With ωB97M-V//ωB97X-D3(BJ), we obtain for the SnH2F⁺ + F + 2e⁻ channel in electron ionization of gaseous SnH2F2 (remark: not checked against measurements) a thermodynamic threshold (T = 0 K) of 13.07 eV.
Calculations on the gas-phase dissociative ionization e⁻ + NsBu2 → CH3CH2CHNCH(CH3)CH2CH3⁺ + CH3 + 2 e⁻ (parent molecule: di-sec-butylaminyl radical) with PBE0-D3(BJ)//ωB97X-D3(BJ) (remark: not checked against measurements) yield a thermodynamic threshold (T = 0 K) of 9.05 eV.
With CCSD(T)//ωB97X-D3(BJ), we obtain for the electron-induced dipolar dissociation of gaseous InH(OH)2 into H⁻ and In(OH)2⁺ (remark: not checked against measurements) a thermodynamic threshold (T = 0 K) of 9.92 eV.
Calculations on the electron-attachment-induced fragmentation of vapor-phase CF3CHFCF3 into CF3CHCF3⁻ and neutral F (parent molecule: 1,1,1,2,3,3,3-heptafluoropropane) with ωB97M-V//ωB97X-D3(BJ) (remark: not checked against measurements) yield a thermodynamic threshold (T = 0 K) of 2.02 eV.
With CCSD(T)//ωB97X-D3(BJ), we obtain for the gas-phase dissociative ionization e⁻ + GaH(OH)2 → Ga(OH)2 + H⁺ + 2 e⁻ (remark: not checked against measurements) a thermodynamic threshold (T = 0 K) of 17.04 eV.
Calculations on the gas-phase dissociative electron attachment e⁻ + HfCp(NMe2)2 → Hf(NMe2)2 + Cp⁻ with PBE0-D3(BJ)//ωB97X-D3(BJ) (remark: not checked against measurements) yield a thermodynamic threshold (T = 0 K) of 2.51 eV.
With PBE0-D3(BJ)//ωB97X-D3(BJ), we obtain for the gas-phase dissociative ionization e⁻ + FeCpCl(CO)2 → FeCl(CO)2⁺ + Cp + 2 e⁻ (remark: not checked against measurements) a thermodynamic threshold (T = 0 K) of 10.35 eV.
With B2GP-PLYP-D3(BJ)//ωB97X-D3(BJ), we obtain for the gas-phase dissociative electron attachment e⁻ + Ni(OH)(acac) → Ni(OH) + acac⁻ (acac: acetylacetonato) (remark: not checked against measurements; spin-contaminated; an electronic state is unsure) a thermodynamic threshold (T = 0 K) of 1.89 eV.
Calculations on dissociative electron capture by gaseous BCl2(OSiH3) to form the BCl2⁻ anion and neutral SiH3O with CCSD(T)//ωB97X-D3(BJ) (remark: not checked against measurements) yield a thermodynamic threshold (T = 0 K) of 5.02 eV.
With CCSD(T)//ωB97X-D3(BJ), we obtain for the gas-phase ion-pair formation e⁻ + Hacac → CH3C(CH)OH⁻ + CH3CO⁺ + e⁻ (parent molecule: acetylacetone (enol)) (remark: not checked against measurements) a thermodynamic threshold (T = 0 K) of 10.40 eV.
With PBE0-D3(BJ)//ωB97X-D3(BJ), we obtain for the gas-phase DEA reaction HfClBr3 + e⁻ → HfBr3 + Cl⁻ (remark: not checked against measurements) a thermodynamic threshold (T = 0 K) of 1.66 eV.
Calculations on the gas-phase dissociative ionization e⁻ + HfCl4(OMe2) → HfCl4 + Me2O⁺ + 2 e⁻ with ωB97M-V//ωB97X-D3(BJ) (remark: not checked against measurements) yield a thermodynamic threshold (T = 0 K) of 10.52 eV.
Calculations on the dissociative (e,2e) reaction of gas-phase GeBr leading to Br⁺ and atomic Ge with ωB97M-V//ωB97X-D3(BJ) (remark: not checked against measurements; an atom's spin-orbit lowering may be too small) yield a thermodynamic threshold (T = 0 K) of 15.14 eV.
Calculations on the SnCl(NH2)⁺ + Cl + 2e⁻ channel in electron ionization of gaseous SnCl2(NH2) with B2GP-PLYP-D3(BJ)//ωB97X-D3(BJ) (remark: not checked against measurements) yield a thermodynamic threshold (T = 0 K) of 10.84 eV.
With B2GP-PLYP-D3(BJ)//ωB97X-D3(BJ), we obtain for the TaCl2⁺ + H + 2e⁻ channel in electron ionization of gaseous TaHCl2 (remark: not checked against measurements) a thermodynamic threshold (T = 0 K) of 10.72 eV.
With CCSD(T)//ωB97X-D3(BJ), we obtain for the gas-phase dissociative electron attachment e⁻ + Ge(O)Me → GeO + CH3⁻ (remark: not checked against measurements) a thermodynamic threshold (T = 0 K) of 0.40 eV.
Calculations on the gas-phase DEA reaction InCl(NH2)2 + e⁻ → In(NH2)2 + Cl⁻ with PBE0-D3(BJ)//ωB97X-D3(BJ) (remark: not checked against measurements) yield a thermodynamic threshold (T = 0 K) of 0.46 eV.
Calculations on the MgCl⁺ + SH⁻ channel in the electron-impact ion-pair dissociation of gas-phase MgCl(SH) with PBE0-D3(BJ)//ωB97X-D3(BJ) (remark: not checked against measurements) yield a thermodynamic threshold (T = 0 K) of 9.05 eV.
With B2GP-PLYP-D3(BJ)//ωB97X-D3(BJ), we obtain for the electron-attachment-induced fragmentation of vapor-phase CrBr2 into CrBr⁻ and neutral Br (remark: not checked against measurements; a ground state's spin is unsure) a thermodynamic threshold (T = 0 K) of 1.96 eV.
With ωB97M-V//ωB97X-D3(BJ), we obtain for the gas-phase dissociative ionization e⁻ + SiF3(StBu) → SiF2(StBu) + F⁺ + 2 e⁻ (remark: not checked against measurements) a thermodynamic threshold (T = 0 K) of 24.33 eV.
Calculations on the gas-phase ion-pair formation e⁻ + Ti(C5Me5)(OMe)2 → Ti(OMe)2⁺ + C5Me5⁻ + e⁻ with B2GP-PLYP-D3(BJ)//ωB97X-D3(BJ) (remark: not checked against measurements) yield a thermodynamic threshold (T = 0 K) of 9.05 eV.
Calculations on the gas-phase ion-pair formation e⁻ + Pt(CO)3(NH3) → Pt(CO)3⁻ + NH3⁺ + e⁻ with B2GP-PLYP-D3(BJ)//ωB97X-D3(BJ) (remark: not checked against measurements) yield a thermodynamic threshold (T = 0 K) of 9.00 eV.
With ωB97M-V//ωB97X-D3(BJ), we obtain for Ca(OH)(g) + e⁻ → Ca(g) + OH⁻(g) (remark: not checked against measurements) a thermodynamic threshold (T = 0 K) of 2.21 eV.
Calculations on the gas-phase ion-pair formation e⁻ + CF3CF2CHF2 → C2F5⁻ + CHF2⁺ + e⁻ (parent molecule: 1,1,1,2,2,3,3-heptafluoropropane) with ωB97M-V//ωB97X-D3(BJ) (remark: not checked against measurements) yield a thermodynamic threshold (T = 0 K) of 10.59 eV.